At the rev-vdW-DF2 level, H2* → 2 H* on Ru(0001) (remark: it probably has a faster way to split) shows a H–H distance at the transition state (breaking bond) of 1.18 Å, a magnitude of the TS imaginary frequency with the slab atoms held fixed of 768 cm^-1 and a Q_ads^TS (Bader, net) of -0.12 e.
At the rev-vdW-DF2 level, H2* → 2 H* on Cp-precovered Mo(110) (2.3 Cp/nm²) (simulation cell of 1.75 nm² in the surface plane) shows a H–H distance at the transition state (breaking bond) of 1.05 Å, a magnitude of the TS imaginary frequency with the slab atoms held fixed of 675 cm^-1, a Q_ads^TS (Bader, net) of -0.35 e and a zero-point vibrational energy correction to the forward reaction barrier of -0.08 eV.
According to rev-vdW-DF2, the reaction H2* → 2 H* on Si-terminated hexagonal MoSi2(10-11) has a H–H distance at the transition state (breaking bond) of 0.98 Å, a magnitude of the TS imaginary frequency with the slab atoms held fixed of 968 cm^-1, a Q_ads^TS (Bader, net) of -0.35 e and a zero-point vibrational energy correction to the forward reaction barrier of -0.02 eV.
According to rev-vdW-DF2, the surface dissociation step H2(ad) → 2 H(ad) on rhodium(111) with a pre-existing chlorine coverage of 7.0 atoms per nm² (simulation cell of 1.01 nm² in the surface plane) has a H–H distance at the transition state (breaking bond) of 1.15 Å, a magnitude of the TS imaginary frequency with the slab atoms held fixed of 724 cm^-1, a Q_ads^TS (Bader, net) of 0.03 e and a zero-point vibrational energy correction to the forward reaction barrier of -0.01 eV.